First-principles data

film of δ-NbN (100) on Pt$_{2}$Si (100); r2SCAN+rVV10; work of separation: 2.11 J/m²; minimum distance across the interface d$_{min}$: 2.55 Å; contact potential: -2.22 eV
Si$_{3}$Ge (112) [diamond structure (110)]/trigonal GeO$_{2}$ (10$\bar{1}$0); r2SCAN+rVV10 with HSE06 band edges; valence band discontinuity ΔE$_{v}$ (positive if higher in the film): 3.86 eV; conduction band discontinuity ΔE$_{c}$ (positive if higher in the film): -0.75 eV
Si (001)/Lu$_{5}$Si$_{3}$ interface, with interfacial In; r2SCAN; interface energy per unit area: 0.86 J/m²
P63/mmc Hf(0001) on F-43m GaP(110); r2SCAN+rVV10; minimum distance across the interface d$_{min}$: 2.44 Å; dipole-induced potential shift at the interface: 0.02 eV
film of NaInSe$_{2}$ (10$\bar{1}$4) on ScAlN$_{2}$ (110) [wurtzite (10-10)]; r2SCAN+rVV10; work of separation: 0.93 J/m²; minimum distance across the interface d$_{min}$: 2.16 Å; dipole-induced potential shift at the interface: 0.34 eV
In (101) deposited on V-terminated V$_{3}$Si (001) (A15 structure); r2SCAN+rVV10; work of separation: 2.55 J/m²; effective work of adhesion min(W$_{sep}$, 2γ_metal): 1.03 J/m²; Young contact angle θ$_{Y}$: 0 deg; film–substrate separation: 1.66 Å
film of GeSe (001) on Bi$_{2}$TeO$_{6}$ (010); r2SCAN+rVV10; work of separation: 0.75 J/m²; minimum distance across the interface d$_{min}$: 1.80 Å; dipole-induced potential shift at the interface: -0.57 eV
GaAs (001)/ZrAl$_{3}$ interface; r2SCAN with HSE06 band edges (remark: this method failed its lab check); Schottky barrier to the conduction band: 0.69 eV; Schottky barrier to the valence band: 0.53 eV
film of rhombohedral BaTiO$_{3}$ (11$\bar{2}$0) on CaCN$_{2}$ (11$\bar{2}$0); r2SCAN+rVV10; work of separation: 1.20 J/m²; minimum distance across the interface d$_{min}$: 2.16 Å; dipole-induced potential shift at the interface: 0.58 eV
Zr(0001) on SrO(001) (rock salt structure); r2SCAN+rVV10; film–substrate separation: 2.59 Å
film of TaP (103) on NiGe (101); r2SCAN+rVV10; work of separation: 3.04 J/m²; minimum distance across the interface d$_{min}$: 2.17 Å; contact potential: 0.26 eV
film of TiSi$_{2}$ (001) [Fddd] on ZrAl$_{3}$ (001); r2SCAN+rVV10; work of separation: 3.03 J/m²; minimum distance across the interface d$_{min}$: 2.59 Å; contact potential: -0.46 eV